DFT results

According to DFT (r2SCAN), Al2InScO6 [P21/m] has an atomic volume of 12 Å3/atom.
At the DFT (r2SCAN) level, TlLiF4 [P63mc] shows an atomic volume of 13 Å3/atom.
According to r2SCAN+rVV10, Cd10Ag11Rb3 [P-6] has an atomic volume of 28 Å3/atom.
At the hybrid DFT (HSE06) level, NaTlV2O4(PO4)2 [P-1] shows an atomic volume of 14 Å3/atom.
At the DFT (r2SCAN) level, AlOsLu [Pnma] shows an atomic volume of 18 Å3/atom.
According to r2SCAN+rVV10, Mg7Zn2As2Te6 [P-4m2] has an atomic volume of 29 Å3/atom.
At the DFT (PBEsol) level, Ir4LaCsGe2Si2 [P4/mmm] shows an atomic volume of 21 Å3/atom.
At the DFT (r2SCAN) level, PtFe3C [Pm-3m] shows an atomic volume of 12 Å3/atom.